Calculated properties

Task: estimate the r2SCAN meta-GGA result for Al replacing Hg (Al_Hg) (next to 1 S and 3 Se) in Hg₃CdS₃Se (R3m, No. 160) (on 1 of 12 sublattice sites).
Answer: cell parameter a 4.229 Å, lattice parameter c 41.29 Å, average nearest-neighbor distance at the 4-coordinate dopant site 2.394 Å and lattice volume change on a per-atom basis -0.707 %